Computed values

* W at the Σ13 (431)[-111] STGB in bcc Mo, substituting for Mo 2.9 Å from the boundary plane, one solute atom per 1.01 nm²: r2SCAN (remark: this method missed its lab check) E_seg relative to a substitutional site in bulk Mo (negative if bound) 0.03 eV